Computed values

* W₃Re (space group Immm, orthorhombic), [010] axis strained uniaxially by +1.6%: DFT-r2SCAN V/N 15.8 Å³/atom
* TiGeSi (space group C2/c), +1.6% biaxial strain in the (001) plane: DFT-PBEsol V/N 15.1 Å³/atom
* NbPtS₄ (space group P3̄m1, trigonal): r2SCAN+D3(BJ) V/N 19.3 Å³/atom
* Y₄PTe₃ (space group Pm3̄m, cubic): PET-MAD-S 1.6 (machine-learned potential) V/N 27.6 Å³/atom
* Li₂CuFeF₇ (space group Imma, orthorhombic): PBE+U V/N 12.1 Å³/atom
* TaTi₂IrO₈ (space group Pmmm, orthorhombic): DFT-r2SCAN V/N 10.9 Å³/atom
* WMo5N6 (space group C2/m), +3% uniaxial strain along [001]: DFT-PBEsol V/N 10.0 Å³/atom
* TaAl5 (space group P6322): DFT-r2SCAN V/N 15.9 Å³/atom